Pt6Ag2Zn (Fmmm), +3.6% biaxial strain in the (001) plane, other dimensions held; PET-OMAD-S (machine-learned potential); strain energy 50.07 meV atom⁻¹; avg. in-plane stress (+ = tension) 13.37 GPa
Ag6InGe (Fmmm); r2SCAN; electronic density of states near the Fermi level (within about 0.2 eV) 0.289 states/eV per atom
SiCl3 (R-3), at 1 GPa; rev-vdW-DF2; median ħω of optical transitions 9.133 eV
ordered Ba0.5Ca0.5ZnSn (Imm2); r2SCAN; V/N 28.7 Å^3/atom
ScY6GaN8 (P3m1); revTPSS; calculated band gap 1.04 eV
HfMn2Ni9 (P4/mmm); PBEsol+DMFT; highest long-lived on-site d-electron moment in the paramagnetic (PM) phase 3.520 μB; maximum short-time (τ = 0) d-shell moment 3.683 μB
NiCO3 (R-3c); r2SCAN (remark: not the ground state); cell length a 4.598 Å; lattice constant c 14.61 Å; ρ 4.422 g/cm3; mean NN distance 1.444 Å; smallest first-neighbour distance of nickel 2.065 Å; distance from Ni to its farthest first-shell neighbor 2.065 Å; vs experiment: a = 4.598, c = 14.723 Å (calcite type, 299 K, X-ray diffraction), density = 4.388 g/cm³ (gaspeite)
orthorhombic CHN; rVV10 (remark: doubtful: it relaxed to a cell whose proportions differ from the given one's by over 8%); hole conductivity effective mass (directional harmonic mean) 2.790 mₑ
BaCa3Mg4Sb4H4 (I4mm); PET-OMAD-S (machine-learned potential); bulk modulus 39 GPa
Cs2AuI3Br2 (P-1); GW (G0W0@r2SCAN); calculated Eg^dir 0.967 eV
C16H11BrO (P21/c), at 1.5 GPa; r2SCAN+rVV10 (remark: doubtful); CBM effective mass 6.03 mₑ
V3HfCN3 (P4/mmm); PET-OMat-S (machine-learned potential); formation energy -0.98 eV per atom
UPt2In (Fm-3m); r2SCAN (remark: not the ground state); formation energy -0.73 eV per atom
Ni7Ge (P-6m2); r2SCAN; net magnetization 0.48 μB/atom
Ag12Sn2BiSb (I4/mmm); PBEsol; electronic density of states near the Fermi level (within about 0.4 eV) 0.278 states/eV per atom
ScTiNi (P-62m); PBEsol; V/N 16.3 Å^3/atom